{"formula": "O-covered Mo(110) (2×1, 0.5 ML, threefold hollows)", "case": "band of the antisymmetric C-H stretch of CH3 bonded to N (3 modes per cell) at the reacting site after the step SiMe3(NMe2) → SiMe3* + NMe2*, slab model with a cell area of 1.1 nm²", "xc": "r2SCAN+rVV10", "remark": "not checked against measurements; the product may have lower forms", "surface-normal component of the infrared intensity per cell [km/mol]": 6.7}
{"formula": "vapor-phase conversion of Hf(C₂H₅)₂F₂ and Zn(C₂H₅)₂ into Hf(C₂H₅)₃F and Zn(C₂H₅)F by exchange of ligands", "xc": "CCSD(T)//ωB97X-D3(BJ)", "remark": "not checked against measurements", "ΔH of reaction at 298 K [kJ/mol]": 128.3}
{"formula": "Er-substituted polar orthorhombic ZrO₂ with Er on 6.25% of cation sites and 1.56% of the O sites vacant to compensate it", "case": "film orientation (111), biaxial strain +2%, one Zr₃₀Er₂O₆₃ SQS, switching path: uniform, polar ↔ spacer layer swap", "xc": "HSE06 on r2SCAN+rVV10 geometries", "remark": "4f levels left out", "calculated band gap Eg (at the transition state) [eV]": 5.13}
{"formula": "β-Si₃N₄(0001) surface with 6.0 NH₂/nm² and 6.0 NH/nm²", "case": "reaction N-SiH2(NHtBu)* + H → N-SiH(NHtBu)* + H2 (hydrogen abstraction by a radical; following N-H* + SiH2(NHtBu)2 → N-SiH2(NHtBu)* + tBuNH2; the grafted Si is bonded to one NH of the surface), computational cell spanning 1.50 nm^2", "xc": "HSE06-D3(BJ)//r2SCAN+rVV10", "remark": "not checked against measurements; no other adsorption site was searched", "E(pre-reaction complex) − E(surface) − E(gas-phase reactant) [eV]": -0.05}